Simulation summary

Zr2Pd2In [P4/mbm] by r²SCAN -> formation energy -0.7 eV per atom
CoK2MnSe4 [C222, no. 21] by r²SCAN -> formation energy -0.8 eV per atom
Li2PdSb2 [P21/c] by r2SCAN+rVV10 -> formation energy -0.5 eV per atom
MoO4WZn [Ima2, no. 46] by r2SCAN+U -> formation energy -1.7 eV per atom